- the reaction (CH3)2NNH2* + O* → CH3N(CH2)NH2* + OH* on Ru(0001) precovered with 9.8 O per nm², 1.02 nm² cell: r²SCAN+rVV10//rev-vdW-DF2 (remark: the same calculation in rev-vdW-DF2 missed its lab check on clean surfaces' barriers) E$_{TS}$ − E$_{IS}$, with the reactants adsorbed separately as the initial state 1.33 eV, change in transition-state energy from the clean surface, with both energies relative to the gas 0.67 eV
- *CHCCHCCHO + *O → *CHCCHCCO + *OH on Rh(100): r²SCAN+rVV10//rev-vdW-DF2 (remark: the same calculation in rev-vdW-DF2 missed its lab check) E$_{TS}$ − E$_{IS}$, with the reactants adsorbed separately as the initial state 1.62 eV